Simulation summary

Task: estimate the ωB97M-V//ωB97X-D3(BJ) result for the gas-phase reaction Rh(C₂H₄)⁻ → Rh⁻ + C₂H₄ (remark: not checked against measurements; spin-contaminated; an atom's spin-orbit lowering may be too small).
Answer: dissociation energy at 0 K 1.12 eV

Task: estimate the ωB97M-V//ωB97X-D3(BJ) result for the gas-phase dissociation TiMeCl⁺ → TiMe⁺ + Cl (remark: not checked against measurements).
Answer: dissociation energy at 0 K 3.88 eV

Task: estimate the ωB97M-V//ωB97X-D3(BJ) result for the gas-phase fragmentation of SnCl₂(NH₂)⁺ to Cl⁺ and neutral SnCl(NH₂) (remark: not checked against measurements).
Answer: dissociation energy at 0 K 6.92 eV

Q: What does ωB97M-V//ωB97X-D3(BJ) give for the gas-phase dissociation V(vinyl)Cl3⁻ → V(vinyl)Cl2⁻ (rearranged) + Cl (remark: not checked against measurements; unsure, as CCSD(T) disagrees)?
A: The dissociation energy at 0 K is 4.37 eV.

Task: estimate the ωB97M-V//ωB97X-D3(BJ) result for the gas-phase dissociation Ge(OH)(dmamp)⁻ (rearranged) → Ge(OH) + dmamp⁻ (dmamp: 1-dimethylamino-2-methyl-2-propoxo) (remark: not checked against measurements; the ion is at best metastable; a dipole-bound anion wouldn't show in this basis).
Answer: dissociation energy at 0 K 2.22 eV

Task: estimate the ωB97M-V//ωB97X-D3(BJ) result for anion dissociation (GeCl₂(OH)₂⁻ → GeCl(OH)₂ + Cl⁻, gas phase) (remark: not checked against measurements).
Answer: dissociation energy at 0 K 1.75 eV

Q: What does ωB97M-V//ωB97X-D3(BJ) give for the gas-phase dissociation CuCp(OH2)⁺ (rearranged) → Cu(OH2)⁺ + Cp (remark: not checked against measurements)?
A: The dissociation energy at 0 K is 2.32 eV.

Q: What does ωB97M-V//ωB97X-D3(BJ) give for C₂F₃Cl⁺ → CFClCF⁺ + F (gas phase) (parent molecule: chlorotrifluoroethylene) (remark: not checked against measurements; a ground state's spin is unsure)?
A: The dissociation energy at 0 K is 5.59 eV.

Q: What does ωB97M-V//ωB97X-D3(BJ) give for the gas-phase dissociation OsO3F2⁻ → OsO2F2 + O⁻ (remark: not checked against measurements; far from the other functionals)?
A: The dissociation energy at 0 K is 5.75 eV.

Task: estimate the ωB97M-V//ωB97X-D3(BJ) result for the gas-phase dissociation WF5(OEt)⁺ → WF4(OEt)⁺ + F (remark: not checked against measurements; the ion is at best metastable).
Answer: dissociation energy at 0 K 1.92 eV

Task: estimate the ωB97M-V//ωB97X-D3(BJ) result for the gas-phase dissociation Zr(NMe2)2(OH)2⁺ → Zr(NMe2)(OH)2⁺ + NMe2 (remark: not checked against measurements).
Answer: dissociation energy at 0 K 2.46 eV

Task: estimate the ωB97M-V//ωB97X-D3(BJ) result for the gas-phase dissociation CH2=CMeCOOMe⁻ → CH3OC(O)CCH2 + CH3⁻ (parent molecule: methyl methacrylate) (remark: not checked against measurements; the ion is at best metastable).
Answer: dissociation energy at 0 K 4.17 eV

Q: What does ωB97M-V//ωB97X-D3(BJ) give for TeH(SH)⁺ → SH⁺ + TeH (gas phase) (remark: not checked against measurements)?
A: The dissociation energy at 0 K is 4.04 eV.

Q: What does ωB97M-V//ωB97X-D3(BJ) give for the gas-phase dissociation W(C6H6)⁺ → W⁺ + C6H6 (remark: not checked against measurements)?
A: The dissociation energy at 0 K is 3.70 eV.

Task: estimate the ωB97M-V//ωB97X-D3(BJ) result for the gas-phase reaction SiF₃(NH₃)⁻ (weakly bound complex) → SiF₂(NH₃) + F⁻ (remark: not checked against measurements).
Answer: dissociation energy at 0 K 3.15 eV

Task: estimate the ωB97M-V//ωB97X-D3(BJ) result for anion dissociation (OsOF₃⁻ → OsF₃ + O⁻, gas phase) (remark: not checked against measurements; unsure, as CCSD(T) disagrees).
Answer: dissociation energy at 0 K 7.17 eV